* BAl3Sb4 in Amm2, No. 38: DFT (PBE) theoretical energy band gap 0.0 eV
* WSiO4 in P-421m, No. 113: TPSS V/N 9 Å3/atom
* Ge2Bi2Te5 in Cm, No. 8, -2% (100) biaxial strain: DFT (PBE) a-axis lattice constant 13.72 Å, lattice parameter b 6.090 Å, c 9.563 Å, volumetric mass density 6.768 g/cm³, mean nearest-neighbour (NN) spacing 2.872 Å, minimum distance from Te to its nearest neighbors 2.755 Å; vs expt.: unstrained Ge2Bi2Te5 (trigonal, P-3m1): density = 7.17 g/cm³ (293 K, calculated from lattice parameters)
* SnSi3C2Ge2 in Cm: DFT (PBEsol) density of states within about 0.2 eV of the Fermi energy 0.106 states/eV per atom